LaAu (Cmcm), axes a < c < b; RPBE + Boltzmann transport with electron-phonon scattering (remark: the same calculation in r2SCAN missed its lab check); electron-phonon resistivity at 295 K along [100]: 26.8 uOhm cm; b-axis phonon-limited resistivity at 295 K: 28.0 uOhm cm; ρph along the c axis at 295 K: 26.6 uOhm cm; phonon-limited ρ (295 K, from direction-averaged σ): 27.1 uOhm cm; carrier mean free path of the electrons at 295 K, as the ρλ product over the electron-phonon resistivity: 6.16 nm
hexagonal WRh3 (P6_3/mmc, No. 194); RPBE + Boltzmann transport (remark: the same calculation in r2SCAN missed its lab check); electron-phonon resistivity at 295 K along [100]: 24.2 uOhm cm; ρph along the c axis at 295 K: 20.3 uOhm cm; average electrical resistivity over crystal directions at 295 K, phonon scattering only: 22.7 uOhm cm
cubic PtAg3 (Pm-3m, No. 221); r²SCAN + Boltzmann transport with electron-phonon scattering (remark: this method missed its lab check); ρph(295 K): 2.58 uOhm cm; carrier mean free path of the electrons at 295 K, as the ρλ product over the electron-phonon resistivity: 40.7 nm
L12 TiPd3 (Pm-3m, No. 221); RPBE + Boltzmann transport with electron-phonon scattering (remark: the same calculation in r2SCAN missed its lab check); ρph(295 K): 14.5 uOhm cm; carrier mean free path of the electrons at 295 K, as the ρλ product over the electron-phonon resistivity: 22.2 nm
tetragonal Sc2BC2 (I4/mmm, No. 139); r²SCAN + Boltzmann transport with electron-phonon scattering (remark: this method missed its lab check); electron-phonon resistivity at 295 K along [100]: 29.6 uOhm cm; ρph along the c axis at 295 K: 12.1 uOhm cm; phonon-limited ρ (295 K, from direction-averaged σ): 20.0 uOhm cm; carrier mean free path of the electrons at 295 K, as the ρλ product over the electron-phonon resistivity: 7.54 nm
tetragonal LaOs2Si2 (I4/mmm, No. 139); RPBE + Boltzmann transport (remark: the same calculation in r2SCAN missed its lab check); electron-phonon resistivity at 295 K along [100]: 26.9 uOhm cm; ρph along the c axis at 295 K: 12.2 uOhm cm; average electrical resistivity over crystal directions at 295 K, phonon scattering only: 19.2 uOhm cm
Heusler Ni2ZnGe; r²SCAN + Boltzmann transport (remark: this method missed its lab check; the mean free path is too short for Boltzmann transport to be reliable); ρph(295 K): 14.2 uOhm cm; ρph(373 K): 18.1 uOhm cm; ρph(673 K): 32.8 uOhm cm
V2AlC MAX phase (P63/mmc); PBEsol + Boltzmann transport (remark: the same calculation in r2SCAN missed its lab check); electron-phonon resistivity at 295 K along [100]: 12.1 uOhm cm; ρph along the c axis at 295 K: 47.1 uOhm cm; average electrical resistivity over crystal directions at 295 K, phonon scattering only: 16.0 uOhm cm
rock-salt ScBi (Fm-3m); PBEsol + Boltzmann transport with electron-phonon scattering (remark: the same calculation in r2SCAN missed its lab check; without dispersion, so weakly bound layers or chains may lie too far apart); ρph(295 K): 17.6 uOhm cm; carrier mean free path of the electrons at 295 K, as the ρλ product over the electron-phonon resistivity: 22.3 nm
Heusler Cu2ScAl; RPBE + Boltzmann transport with electron-phonon scattering (remark: the same calculation in r2SCAN missed its lab check); ρph(295 K): 14.9 uOhm cm; carrier mean free path of the electrons at 295 K, as the ρλ product over the electron-phonon resistivity: 8.41 nm
B2 PdAl; PBEsol + Boltzmann transport (remark: the same calculation in r2SCAN missed its lab check); ρph(295 K): 7.68 uOhm cm; ρph(373 K): 9.87 uOhm cm; ρph(673 K): 18.1 uOhm cm
2H Cu3Al martensite, a < c < b; r²SCAN + Boltzmann transport with electron-phonon scattering (remark: this method missed its lab check); electron-phonon resistivity at 295 K along [100]: 3.47 uOhm cm; b-axis phonon-limited resistivity at 295 K: 5.18 uOhm cm; ρph along the c axis at 295 K: 5.16 uOhm cm; phonon-limited ρ (295 K, from direction-averaged σ): 4.44 uOhm cm; carrier mean free path of the electrons at 295 K, as the ρλ product over the electron-phonon resistivity: 17.2 nm
C49-titanium disilicide; RPBE + Boltzmann transport (remark: the same calculation in r2SCAN missed its lab check); electron-phonon resistivity at 295 K along [100]: 15.1 uOhm cm; b-axis phonon-limited resistivity at 295 K: 38.7 uOhm cm; ρph along the c axis at 295 K: 14.3 uOhm cm; average electrical resistivity over crystal directions at 295 K, phonon scattering only: 18.5 uOhm cm
hcp rhenium; r²SCAN + SOC + Boltzmann transport (remark: the phonons aren't converged; the lattice has imaginary phonons at 295 K in one or more functionals); electron-phonon resistivity at 295 K along [100]: 16.9 uOhm cm; ρph along the c axis at 295 K: 13.8 uOhm cm; average electrical resistivity over crystal directions at 295 K, phonon scattering only: 15.7 uOhm cm
B33 ZrNi, a < c < b; r²SCAN + Boltzmann transport with electron-phonon scattering (remark: this method missed its lab check; the lattice has imaginary phonons at 295 K in one or more functionals); electron-phonon resistivity at 295 K along [100]: 19.2 uOhm cm; b-axis phonon-limited resistivity at 295 K: 26.9 uOhm cm; ρph along the c axis at 295 K: 27.8 uOhm cm; phonon-limited ρ (295 K, from direction-averaged σ): 23.9 uOhm cm; carrier mean free path of the electrons at 295 K, as the ρλ product over the electron-phonon resistivity: 6.70 nm
hexagonal LiPd (P-6m2, No. 187); r²SCAN + SOC + Boltzmann transport (remark: the same calculation in r2SCAN missed its lab check); electron-phonon resistivity at 295 K along [100]: 2.31 uOhm cm; ρph along the c axis at 295 K: 9.64 uOhm cm; average electrical resistivity over crystal directions at 295 K, phonon scattering only: 3.09 uOhm cm
fluorite-type AuGa2; r²SCAN + Boltzmann transport (remark: this method missed its lab check); ρph(295 K): 10.2 uOhm cm; ρph(373 K): 13.0 uOhm cm; ρph(673 K): 23.6 uOhm cm
hexagonal titanium diboride; RPBE + Boltzmann transport with electron-phonon scattering (remark: the same calculation in r2SCAN missed its lab check); electron-phonon resistivity at 295 K along [100]: 6.39 uOhm cm; ρph along the c axis at 295 K: 8.23 uOhm cm; phonon-limited ρ (295 K, from direction-averaged σ): 6.91 uOhm cm; carrier mean free path of the electrons at 295 K, as the ρλ product over the electron-phonon resistivity: 33.4 nm
tetragonal SrAg2Ge2 (I4/mmm, No. 139); RPBE + Boltzmann transport (remark: the same calculation in r2SCAN missed its lab check); electron-phonon resistivity at 295 K along [100]: 20.3 uOhm cm; ρph along the c axis at 295 K: 9.47 uOhm cm; average electrical resistivity over crystal directions at 295 K, phonon scattering only: 14.7 uOhm cm
cubic Li2IrIn (F-43m, No. 216); r²SCAN + Boltzmann transport (remark: this method missed its lab check); ρph(295 K): 7.60 uOhm cm; ρph(373 K): 9.84 uOhm cm; ρph(673 K): 18.4 uOhm cm
CsCl-type rhodium aluminide; RPBE + Boltzmann transport (remark: the same calculation in r2SCAN missed its lab check); ρph(295 K): 4.89 uOhm cm; ρph(373 K): 6.40 uOhm cm; ρph(673 K): 12.0 uOhm cm
cubic NbIr3 (Pm-3m, No. 221); RPBE + Boltzmann transport with electron-phonon scattering (remark: the same calculation in r2SCAN missed its lab check); ρph(295 K): 8.60 uOhm cm; carrier mean free path of the electrons at 295 K, as the ρλ product over the electron-phonon resistivity: 14.5 nm
θ-CuGa2; r²SCAN + Boltzmann transport with electron-phonon scattering (remark: this method missed its lab check); electron-phonon resistivity at 295 K along [100]: 6.41 uOhm cm; ρph along the c axis at 295 K: 9.34 uOhm cm; phonon-limited ρ (295 K, from direction-averaged σ): 7.15 uOhm cm; carrier mean free path of the electrons at 295 K, as the ρλ product over the electron-phonon resistivity: 14.0 nm
orthorhombic titanium monoboride (Pnma, No. 62); RPBE + Boltzmann transport (remark: the same calculation in r2SCAN missed its lab check); electron-phonon resistivity at 295 K along [100]: 25.7 uOhm cm; b-axis phonon-limited resistivity at 295 K: 10.3 uOhm cm; ρph along the c axis at 295 K: 22.7 uOhm cm; average electrical resistivity over crystal directions at 295 K, phonon scattering only: 16.6 uOhm cm
1T-RhTe2 (P-3m1); PBEsol + Boltzmann transport with electron-phonon scattering (remark: the same calculation in r2SCAN missed its lab check; without dispersion, so weakly bound layers or chains may lie too far apart); electron-phonon resistivity at 295 K along [100]: 23.3 uOhm cm; ρph along the c axis at 295 K: 43.4 uOhm cm; phonon-limited ρ (295 K, from direction-averaged σ): 27.6 uOhm cm; carrier mean free path of the electrons at 295 K, as the ρλ product over the electron-phonon resistivity: 4.35 nm
ScOs2 (P63/mmc); r²SCAN + Boltzmann transport (remark: this method missed its lab check; the mean free path is too short for Boltzmann transport to be reliable); electron-phonon resistivity at 295 K along [100]: 104 uOhm cm; ρph along the c axis at 295 K: 36.5 uOhm cm; average electrical resistivity over crystal directions at 295 K, phonon scattering only: 64.3 uOhm cm
C11b Zr2Pd; r²SCAN + Boltzmann transport with electron-phonon scattering (remark: this method missed its lab check); electron-phonon resistivity at 295 K along [100]: 19.1 uOhm cm; ρph along the c axis at 295 K: 22.5 uOhm cm; phonon-limited ρ (295 K, from direction-averaged σ): 20.1 uOhm cm; carrier mean free path of the electrons at 295 K, as the ρλ product over the electron-phonon resistivity: 6.32 nm
cubic La3Al (Pm-3m, No. 221); RPBE + Boltzmann transport with electron-phonon scattering (remark: the same calculation in r2SCAN missed its lab check; the lattice has imaginary phonons at 295 K in one or more functionals; the mean free path is too short for Boltzmann transport to be reliable); ρph(295 K): 123 uOhm cm; carrier mean free path of the electrons at 295 K, as the ρλ product over the electron-phonon resistivity: 0.972 nm
cubic LiPt7 (Fm-3m, No. 225); RPBE + Boltzmann transport (remark: the same calculation in r2SCAN missed its lab check); ρph(295 K): 11.6 uOhm cm; ρph(373 K): 14.7 uOhm cm; ρph(673 K): 25.5 uOhm cm
cubic Laves phase TaCr2; r²SCAN + Boltzmann transport with electron-phonon scattering (remark: this method missed its lab check); ρph(295 K): 36.4 uOhm cm; carrier mean free path of the electrons at 295 K, as the ρλ product over the electron-phonon resistivity: 2.83 nm
L12 VIr3; PBEsol + Boltzmann transport (remark: the same calculation in r2SCAN missed its lab check); ρph(295 K): 11.1 uOhm cm; ρph(373 K): 14.4 uOhm cm; ρph(673 K): 27.4 uOhm cm
LaMg3 (Fm-3m); r²SCAN + Boltzmann transport with electron-phonon scattering (remark: this method missed its lab check); ρph(295 K): 19.9 uOhm cm; carrier mean free path of the electrons at 295 K, as the ρλ product over the electron-phonon resistivity: 8.75 nm